DFT results

LaTl3 in Pm-3m, no. 221, on the lattice of LaIn3 by LDA+SOC -> theoretical band gap 0.00 eV [expt.: unstrained LaTl3 (AuCu3 type, Pm-3m): band gap = 0 eV (a metal, no gap)]
ordered W0.5Mo0.5SSe in Cm, no. 8, +3.6% uniaxial strain along [001] by PET-OMAD-S+D3(BJ) (machine-learned potential) -> strain energy 13.56 meV per atom, axial stress under uniaxial loading (tensile positive) 6.831 GPa
ordered Hf0.5Zr0.5GeO4 in I-4, no. 82 by DFT (PBE) -> me* 0.85 m0
B-Nb2O5 in C2/c, no. 15, -0.5% uniaxial strain along [100] by DFT (PBE) -> me* 1.20 m0 [expt.: Nb2O5 (α): electron mass = 4 m_e (oxygen-deficient, n-type, Seebeck effect)]
SnO in Cmc21, at 6 GPa by GLLB-SC -> me* 0.25 m0
NaScSn2O6 in I-42m, no. 121 by SevenNet-l3i5 (machine-learned potential) -> lowest Γ-point phonon frequency excluding acoustic modes (imaginary reported as negative) -241.6 1/cm
Cd5ZnP2BiAs in Amm2, no. 38, +3% biaxial strain in the (001) plane by DFT (PBEsol) -> longest Cd bond length in the first coordination shell 2.798 Å, strain along the (001) plane normal -1.296 %
AuIn2Sn2 in C2/c, +3.6% uniaxial strain along [001] by DFT (PBE) -> longest Sn bond length in the first coordination shell 3.135 Å, average strain perpendicular to the loading direction -1.267 %
hexagonal CsMgCl3, +1.5% uniaxial strain along [0001] by r²SCAN+rVV10 -> reciprocal of the direction-averaged inverse hole effective mass 1.885 m0, strain energy 0.976 meV per atom, axial stress under uniaxial loading (tensile positive) 0.917 GPa
Sn2GeSe6, two-dimensional crystal by DFT-LDA -> ionization potential (IP) 5.95 eV
ordered Sn0.5Ge0.5Bi2Te4, two-dimensional crystal by r2SCAN meta-GGA -> ionization potential (IP) 5.16 eV
Ba3Hf2Te7 in I4/mmm, no. 139 by PET-MAD-S 1.6 (machine-learned potential) -> lowest Γ-point phonon frequency excluding acoustic modes (imaginary reported as negative) -32.71 1/cm
ZrTaNb2N4 in R-3m, at 12 GPa by vdW-DF-cx -> N(E) within ~0.2 eV of EF 0.375 states/eV per atom
ordered Sn0.5Ge2.5N4 in Pm, no. 6 by r2SCAN meta-GGA -> me* 0.23 m0
TaNb2VC2 in Cm, no. 8, +3.6% uniaxial strain along [100] by SCAN -> N(E) within ~0.2 eV of EF 0.329 states/eV per atom
Li2TaAsO6 in R3 by CHGNet 0.3.0+D3(BJ) (machine-learned potential) -> G_VRH 35.57 GPa, modulus of elasticity (Hill average) 93.60 GPa, C11 207.4 GPa, C12 102.8 GPa, C13 29.32 GPa, C33 102.9 GPa
cobalt pentlandite (Co9S8), +1.5% biaxial strain in the (110) plane, other dimensions held by DFT-LDA -> N(E) within ~0.4 eV of EF 0.452 states/eV per atom
HfZrCrN3 in P3m1, no. 156 by RPBE -> formation enthalpy -1.13 eV atom⁻¹
CsSbP2O8 in P-3, +1.6% uniaxial strain along [0001] by HSE06@PBE -> theoretical direct band gap 5.222 eV
YAl5N6 in P-3m1, no. 164 by r2SCAN meta-GGA -> average volume per atom 9.2 Å³/atom
ordered In0.5Ga0.5Sb in P3m1, no. 156 by DFT (PBE) -> average volume per atom 33.2 Å³/atom
Te2MoO9 in P-3m1, at 15 GPa by DFT (PBEsol) -> theoretical band gap 0.87 eV
NiAgCuAl in F-43m, no. 216 by PW91 -> formation enthalpy -0.05 eV atom⁻¹
ordered Sn0.25Ge0.75 in P-4m2, no. 115 by LAK -> formation enthalpy 0.05 eV atom⁻¹